crystal & symmetry & system & functional & remark & result & lab value \\
\hline
MnTi2O4 & #141 & neutral missing Ti atom, supercell of 28 atoms & r2SCAN meta-GGA & - & density of states within about 0.4 eV of the Fermi level 0.347 states/eV per atom; spin polarisation near the Fermi level 61.51 %; net spin moment of the cell 23.85 μB; largest spin moment on one atom 4.380 μB & - \\
W6Ni7 & #166 & - & r2SCAN meta-GGA & - & volume 12.7 Å³/atom & - \\
K3NiO2 & P42/mnm & (100) surface, 12.0 Å film & r2SCAN+rVV10 & - & surface energy 0.68 J/m2 & - \\
KGaSe2 & C2/c & (001) surface, 10.7 Å film & HISS & doubtful: it includes the strain energy of another functional's geometry & surface energy 0.32 J/m2 & - \\
InGa5Se2S4 & Cm & sheet, 1 layer & rVV10 & - & cleavage energy 0.33 J/m2 & - \\
HfTi5Ga6 & #71 & - & HSE06 hybrid DFT & - & density of states within about 0.4 eV of the Fermi level 0.474 states/eV per atom & - \\
Ru2GeSn & #123 & - & DFT (PBEsol) & without LO-TO splitting & highest zone-center phonon 249 cm-1 & - \\
(101) K2SCl4Br2 surface & #87 & d_slab = 17.0 Å & DFT (PBEsol) & - & surface energy 0.07 J/m2 & - \\
Cs2Te3 & #71 & Se incorporated on the Te sublattice (4-fold site), 1 in every 21 substituted & DFT (PBEsol) & - & substitution energy 0.20 eV & - \\
Ga5N2As2Sb & #160 & Sn incorporated on the As sublattice (site 1 of 2), 1 in every 8 substituted & PET-OMat-S (machine-learned potential) & - & substitution energy 1.47 eV & - \\
Hf2Pd2Cu2InGa & #115 & neutral antisite Hf on the Cu sublattice, supercell of 32 atoms & r2SCAN meta-GGA & - & mean outward shift of the defect site's first shell of neighbours 0.030 Å; largest shift of a host atom 0.120 Å & - \\
CaSn2S5 & Pmmn & - & HSE06+D3(BJ) & - & electron effective mass 0.32 m_e & - \\
YbRu2Si2 & - & thin (100)-oriented layer, thickness ~8 Å, Fe replacing the outermost Ru atoms & r2SCAN meta-GGA & 4f moments left out & magnetic moment 0.50 μB/atom & - \\
ZnGa2S2TeSe & #1 & - & LDA+U & doubtful: it includes the strain energy of another functional's geometry & energy of mixing from ZnGa2S2Te2 and ZnGa2S2Se2 in the P1 structure 5.268 meV/atom & - \\
Cd5S2Se3 & R3m & (11-20) surface, 6.3 Å film & HSE06 hybrid DFT & - & electron affinity 3.81 eV & - \\
Y2Co2Ga & Cmmm & (100) surface, 5.6 Å film & HSE06 hybrid DFT & - & density of states within about 0.2 eV of the Fermi level 0.466 states/eV per atom; spin polarisation near the Fermi level -21.64 %; largest spin moment on one atom 1.798 μB & - \\
Ag3Cu2 & #123 & Pd incorporated on the Ag sublattice (next to 12 Ag), 1 in every 24 substituted & DFT (PBEsol) & - & density of states within about 0.4 eV of the Fermi level 0.287 states/eV per atom & - \\
Nb (niobium) & #66 & - & PBEsol+DMFT & - & calculated band gap 0.00 eV & Nb (phase not stated): band gap = 0 eV (a metal, no gap) \\
MgNiAu6 & #123 & Co incorporated on the Ni sublattice, 1 in every 4 substituted & DFT (PBEsol) & - & lattice constant a 5.669 Å; lattice constant c 4.021 Å; mean distance from the doped site to its 12 nearest neighbours 2.825 Å; change in volume per atom 0.176 % & - \\
(100) MoCo2Pt surface & #119 & d_slab = 5.5 Å & DFT (PBEsol) & - & work function 4.89 eV & - \\
CrAl & #227 & Mn incorporated on the Cr sublattice, 1 in every 16 substituted & HSE06 hybrid DFT & - & calculated gap between filled and empty levels 0.000 eV & - \\
(100) ScZr7 surface & #71 & d_slab = 7.8 Å & HISS & doubtful: it includes the strain energy of another functional's geometry & surface energy 2.01 J/m2 & - \\
Ge2O3 & R-3 & - & MVS & - & hole mass (harmonic mean over directions) 0.656 m_e; median energy of the optical transitions 8.639 eV & - \\
(100) Cs4RhO4 surface & #87 & d_slab = 17.2 Å & WC & not the ground state; doubtful: it includes the strain energy of another functional's geometry & surface energy 0.40 J/m2 & - \\
KNaZn3O4 & #8 & neutral missing O atom (next to 1 Na and 3 Zn), 27-atom supercell, referenced to the pure elements & r2SCAN meta-GGA & - & formation energy 4.11 eV & - \\
BaMgAl2Si & Imm2 & (010) surface, 9.2 Å film & HSE06 hybrid DFT & doubtful & density of states within about 0.2 eV of the Fermi level 0.530 states/eV per atom & - \\
In7Te10 & #155 & Bi incorporated on the In sublattice (site 3 of 3), 1 in every 14 substituted & HSE06 hybrid DFT & - & calculated widest gap near the Fermi level 1.740 eV; calculated gap between filled and empty levels 1.740 eV & - \\
(010) Si2GeN4 surface & #11 & d_slab = 5.9 Å & DFT (PBEsol) & - & ionization potential 6.23 eV & - \\
Mn2AuN & #166 & - & r2SCAN meta-GGA & - & magnetic moment 1.40 μB/atom & - \\
CoNiAs & Pnma & (010) surface, 3.5 Å film & r2SCAN meta-GGA & - & magnetic moment 0.64 μB/atom & - \\
BaCu2Al & #194 & - & r2SCAN meta-GGA & - & volume 23.0 Å³/atom & - \\
InAl3As2Sb2 & Cmm2 & - & SevenNet-l3i5 (machine-learned potential) & - & formation energy -0.27 eV/atom & - \\